## Y₃Au₇Sn₃ [P6₃/m]
DFT-r2SCAN results
width of the hyperbolic frequency range: 0.00 eV
average imaginary part of the interband relative permittivity (800–2500 nm): 38

## BaLa₅In₄ [P4/mmm]
DFT-r2SCAN results
width of the hyperbolic frequency range: 0.00 eV
average imaginary part of the interband relative permittivity (800–2500 nm): 45

## Ca₂Pt₂Sn [C2/c]
DFT-r2SCAN results
width of the hyperbolic frequency range: 0.00 eV
average imaginary part of the interband relative permittivity (800–2500 nm): 21

## BaLaAu2Sn2 [P-3m1]
DFT-r2SCAN results
width of the hyperbolic frequency range: 0.00 eV
average imaginary part of the interband relative permittivity (800–2500 nm): 25

## La₂Au₂Sn [Immm]
DFT-r2SCAN results
width of the hyperbolic frequency range: 0.00 eV
average imaginary part of the interband relative permittivity (800–2500 nm): 32

## Mg₂PdBi [P4/mmm]
DFT-r2SCAN results
width of the hyperbolic frequency range: 0.00 eV
average imaginary part of the interband relative permittivity (800–2500 nm): 50

## NiInGa₄ [P2₁/m]
DFT-r2SCAN results
width of the hyperbolic frequency range: 0.00 eV
average imaginary part of the interband relative permittivity (800–2500 nm): 78

## Mg5Al [P1]
DFT-r2SCAN results
width of the hyperbolic frequency range: 0.00 eV
average imaginary part of the interband relative permittivity (800–2500 nm): 85

## Ba₃Zn₄ [Cmcm]
DFT-r2SCAN results
width of the hyperbolic frequency range: 0.00 eV
average imaginary part of the interband relative permittivity (800–2500 nm): 39

## Ba3Pd7Al2 [R-3m]
DFT-r2SCAN results
width of the hyperbolic frequency range: 0.00 eV
average imaginary part of the interband relative permittivity (800–2500 nm): 27

## TaNb₂Ru [P4/mmm]
DFT-r2SCAN results
width of the hyperbolic frequency range: 0.00 eV
average imaginary part of the interband relative permittivity (800–2500 nm): 56

## ScAu₆Zn₈ [R3̄]
DFT-r2SCAN results
width of the hyperbolic frequency range: 0.00 eV
average imaginary part of the interband relative permittivity (800–2500 nm): 40

## CoNiZn₂ [P4/mmm]
DFT-r2SCAN results
width of the hyperbolic frequency range: 0.00 eV
average imaginary part of the interband relative permittivity (800–2500 nm): 24

## CaBi₄ [C2/c]
r²SCAN+rVV10 results
width of the hyperbolic frequency range: 0.00 eV
average imaginary part of the interband relative permittivity (800–2500 nm): 46

## Ca₂LaCu₉ [R3̄m]
DFT-r2SCAN results
width of the hyperbolic frequency range: 0.00 eV
average imaginary part of the interband relative permittivity (800–2500 nm): 51

## Y₂Pt₄Al₃Sn [P4̄m2]
DFT-r2SCAN results
width of the hyperbolic frequency range: 0.00 eV
average imaginary part of the interband relative permittivity (800–2500 nm): 46

## Cu₂AgAu₂Al₂ [C2/m]
DFT-r2SCAN results
width of the hyperbolic frequency range: 0.00 eV
average imaginary part of the interband relative permittivity (800–2500 nm): 45

## Sc₃Ag₄Ga₂ [C2/m]
DFT-r2SCAN results
width of the hyperbolic frequency range: 0.00 eV
average imaginary part of the interband relative permittivity (800–2500 nm): 34

## Ni₂PtSn₆ [P3̄1m]
DFT-r2SCAN results
width of the hyperbolic frequency range: 0.00 eV
average imaginary part of the interband relative permittivity (800–2500 nm): 54

## AgAuZn3 [Pnma]
DFT-r2SCAN results
width of the hyperbolic frequency range: 0.00 eV
average imaginary part of the interband relative permittivity (800–2500 nm): 56

## Zr₄Ru₃Zn [Pmmm]
DFT-r2SCAN results
width of the hyperbolic frequency range: 0.00 eV
average imaginary part of the interband relative permittivity (800–2500 nm): 33

## Fe₃Co₄Ga [P4/mmm]
DFT-r2SCAN results
width of the hyperbolic frequency range: 0.00 eV
average imaginary part of the interband relative permittivity (800–2500 nm): 20

## YScMg [Cmcm]
DFT-r2SCAN results
width of the hyperbolic frequency range: 0.00 eV
average imaginary part of the interband relative permittivity (800–2500 nm): 31

## BaNi₃Ge₂ [C2/m]
DFT-r2SCAN results
width of the hyperbolic frequency range: 0.00 eV
average imaginary part of the interband relative permittivity (800–2500 nm): 36